crystal & symmetry & method & result \\
\hline
C$_2$H$_6$Se$_2$ & Fdd2, No. 43 & r2SCAN+rVV10 & mean Bader basin volume V$_{Bader}$ of C 11.4 Å³; mean Bader basin volume V$_{Bader}$ of H 6.5 Å³; mean Bader basin volume V$_{Bader}$ of Se 30.4 Å³ \\
Pd$_{12}$PtAu$_3$ & P4/mmm, No. 123 & r²SCAN & mean Bader basin volume V$_{Bader}$ of Pd 14.9 Å³; mean Bader basin volume V$_{Bader}$ of Pt 16.9 Å³; mean Bader basin volume V$_{Bader}$ of Au 17.2 Å³ \\
TiNi$_2$In$_5$ & I4/mmm, No. 139 & r²SCAN & mean Bader basin volume V$_{Bader}$ of Ti 13.9 Å³; mean Bader basin volume V$_{Bader}$ of Ni 14.0 Å³; mean Bader basin volume V$_{Bader}$ of In 20.5 Å³ \\
Na$_3$PuSb$_2$Te$_6$ & C2/m, No. 12 & r2SCAN+rVV10 & mean Bader basin volume V$_{Bader}$ of Na 10.2 Å³; mean Bader basin volume V$_{Bader}$ of Pu 23.5 Å³; mean Bader basin volume V$_{Bader}$ of Sb 24.9 Å³; mean Bader basin volume V$_{Bader}$ of Te 45.9 Å³ \\